Computed values

According to PBE, alpha-Fe has a total magnetic moment per atom of 2.23 Bohr magnetons per atom. Measurements on Fe (Im-3m) find a saturation moment per atom of 2.2 μB (bcc, 0 K).